In5Ga3 (space group Fmmm); HSE06 hybrid DFT (remark: doubtful: the cell and its end members may not have kept one structure); mixing energy relative to In and Ga in the I4/mmm structure: 35.75 meV/atom
InGa (space group Cmmm); RPA@r²SCAN; mixing energy relative to In and Ga in the I4/mmm structure: 40.11 meV/atom
InGa7 (space group I4/mmm); r²SCAN-L (remark: doubtful: the cell and its end members may not have kept one structure); mixing energy relative to In and Ga in the I4/mmm structure: 17.41 meV/atom